Calculated properties

We ran LDA on copper at the gold position in yuanjiangite (AuSn) (dopant: Cu, 6.25%) and found that its electronic density of states near the Fermi level (within about 0.4 eV) is 0.309 states/eV per atom.
When monoclinic ordered Ga$_{0.25}$Al$_{0.75}$P$_{0.25}$Sb$_{0.5}$As$_{0.25}$ [Pm] is calculated with PBE0, the computed E$_{gap}$ is 1.60 eV.
When cubic ordered Sn$_{0.125}$Si$_{0.375}$Ge$_{0.5}$ [P$\bar{4}$3m] is calculated with PW91 (remark: doubtful: it includes the strain energy of another functional's geometry), the ΔE$_{mix}$ vs. F$\bar{4}$3m SnGe and F$\bar{4}$3m SiGe is 40.18 meV per atom.
We ran PBE+D3(BJ) on monoclinic NbWReS$_{6}$ [Cm] (remark: doubtful) and found that its electron band mass is 1.53 mₑ.
When a sheet of In2ClBr [Amm2] (2 layers) is calculated with vdW-DF-cx (remark: doubtful), the CBM depth below vacuum is 2.93 eV.
When a 2D sheet of trigonal MoSTe [P$\bar{3}$m1] (5-layer) is calculated with PBE+D3(BJ) (remark: doubtful), the CBM depth below vacuum is 3.57 eV.
When hexagonal VGe$_{2}$ [P6$_{2}$22] is calculated with PET-OMat-S (machine-learned potential), the formation energy from the elements is -0.16 eV/atom.
We ran PBEsol on a sheet of Sn2Ge2SeS3 (remark: doubtful: it includes the strain energy of another functional's geometry) and found that its alloy formation energy referenced to the corresponding SnGeSe$_{2}$ and SnGeS$_{2}$ sheets is 14.51 meV per atom.
When Cd substituting for Al (next to 4 P) in In2Al2P3As [Pmm2] (1 in 8) is calculated with r2SCAN+D3(BJ) (remark: doubtful: it includes the strain energy of another functional's geometry), the energy of substitution is 1.84 eV.
We ran r2SCAN on tetragonal ordered PbTe$_{0.5}$Se$_{0.5}$ [P4/mmm] and found that its mass per unit volume is 7.971 g/cm^3, its mean NN distance is 3.185 angstrom, its mean interatomic distance between tellurium and its 6 nearest neighbouring atoms is 3.186 angstrom and its mean interatomic distance between selenium and its 6 nearest neighbouring atoms is 3.186 angstrom.
In the lab, NbS2 (phase not stated) shows a formation enthalpy of -356 kJ/mol (298.15 K). When 3R-NbS$_{2}$ [R3m] is calculated with LDA (remark: doubtful: it includes the strain energy of another functional's geometry), the formation energy from the elements is -1.19 eV/atom.
We ran LAK on orthorhombic ordered Ge$_{0.25}$Sn$_{0.25}$Si$_{0.5}$O$_{2}$ [Pmmm] (remark: doubtful: it includes the strain energy of another functional's geometry) and found that its ΔE$_{mix}$ vs. Pmmm GeSi$_{3}$O$_{8}$ and Pmmm GeSn$_{3}$O$_{8}$ is 129.7 meV per atom.
We ran rVV10 on a neutral molybdenum-on-sulfur antisite defect (site 2 of 10) in monoclinic ordered W$_{0.8}$Mo$_{0.2}$S$_{2}$ [Cm] (periodic cell with 30 atoms) and found that its average outward breathing displacement of the defect's nearest neighbours is -0.001 angstrom and its displacement d$_{max}$ of the most displaced host atom is 0.119 angstrom.
We ran r2SCAN+D3(BJ) on trigonal ordered In$_{0.25}$Ga$_{0.75}$As$_{0.5}$Sb$_{0.5}$ [P3m1] (remark: doubtful: it includes the strain energy of another functional's geometry) and found that its formation energy from the elements is -0.23 eV/atom.
We ran PBE+D3(BJ) on B1 InAs(001) (17.3 Å thick) and found that its electronic density of states near the Fermi level (within about 0.2 eV) is 0.612 states/eV per atom.
We ran r2SCAN on gold at the platinum position in tetragonal PtO [P4$_{2}$/mmc] (1-in-16 replacement) (remark: doubtful) and found that its net spin magnetic moment per cell is 0.447 μB and its maximum site-projected spin moment is 0.183 μB.